First-principles data

- PdPt3Co4 (Pmmm, No. 47), at 12 gigapascals: PET-OMat-S (machine-learned potential) volume per atom 12.4 Å³/atom
- Ti2CSi (R-3m, No. 166), -1.6% biaxial strain parallel to (0001): DFT-PBEsol volume per atom 12.5 Å³/atom